hexagonal ordered Ta0.5Nb0.5C (P63/mmc) | DFT-r2SCAN | density 10.57 g/cm³ | cohesive energy 7.74 eV/atom | states at Fermi level 0.346 per eV per atom
orthorhombic Zr3Ni (Cmcm) | DFT-r2SCAN | density 6.89 g/cm³ | energy above competing phases 80 meV/atom | cohesive energy 5.58 eV/atom | states at Fermi level 1.11 per eV per atom
triclinic MgWO4·H2O (P-1) | DFT-r2SCAN | density 4.52 g/cm³ | energy above competing phases 19 meV/atom | cohesive energy 5.27 eV/atom
CsPrMgTe3 (Cmcm) | r²SCAN+rVV10 | density 4.81 g/cm³ | energy above competing phases 2 meV/atom
triclinic SnTa2O6 (P-1) | DFT-r2SCAN | density 6.98 g/cm³ | cohesive energy 6.67 eV/atom
GaHfN2 (P3m1) | DFT-r2SCAN | density 9.53 g/cm³ | energy above competing phases 436 meV/atom | cohesive energy 5.57 eV/atom | states at Fermi level 0.41 per eV per atom
FeScTe (F-43m) | DFT-r2SCAN | density 6.51 g/cm³ | energy above competing phases 513 meV/atom | cohesive energy 4.04 eV/atom | states at Fermi level 0.47 per eV per atom
monoclinic scandium sesquitelluride (C2/c) | DFT-r2SCAN | density 5.18 g/cm³ | energy above competing phases 40 meV/atom | cohesive energy 4.38 eV/atom; vs experiment: Sc2Te3 (hexagonal): density 5.29 g/cm³ (298 K); Sc2Te3 (phase not stated): cohesive energy 4.38 eV per atom (heats of formation)